Q: What does PBEsol give for NiAgGa₄ (P4/mmm, No. 123) (-3% uniaxial strain along [001], other dimensions held)?
A: The calculated energy gap is 0.00 eV.

Q: What does LDA (VWN) give for AuCu3-type YSn₃ (Pm3̄m, No. 221)?
A: The calculated energy gap is 0.00 eV.

Q: What does evGW0@r2SCAN give for FeO₄ (I4̄2m, No. 121) (on the lattice of RuO4)?
A: The calculated energy gap is 4.91 eV.

Task: estimate the HSE06 result for InMoIr2 (P4/mmm).
Answer: calculated energy gap 0.00 eV

Task: estimate the LDA result for Hf₂Sn₃S₄Se₆ (P3m1, No. 156) (+1.5% biaxial strain in the (0001) plane, other dimensions held).
Answer: calculated energy gap 0.42 eV

Task: estimate the rev-vdW-DF2 result for CoNiCl₆ (P3̄1m, No. 162) (+3% uniaxial strain along [0001]).
Answer: calculated energy gap 0.00 eV

Q: What does PBEsol+SOC give for Nb₂Fe₃Ni (R3̄m, No. 166) (spins parallel)?
A: The calculated energy gap is 0.00 eV.

Q: What does r²SCAN give for K₂TeO₂F₄ (I4/m, No. 87) (on the lattice of Rb2TeO2F4)?
A: The calculated energy gap is 4.01 eV.